First-principles data

Within r²SCAN, an O atom (bonded to 1 Ga and 3 Zn; 3.48 Å from the defect) at an O vacancy holding one H (charge +1; as H on metal; the missing O was bonded to 3 In and 1 Zn; nearest metals Zn at 2.0 Å, In at 2.0 Å, In at 2.7 Å, In at 3.1 Å and Ga at 3.3 Å) in a-InGaZnO4 (cooling rate 3 K/ps) (remark: not checked against measurements; a learned potential made the glass; without the cell's charged background, about 0.2 eV higher per unit of positive charge; with the core hole its sign may differ) is found to have an initial-state O 1s binding-energy shift (relative to its element's mean in the defect-free film) of -0.24 eV and an initial-state O 1s binding-energy shift (relative to the same atom without the defect) of 0.03 eV.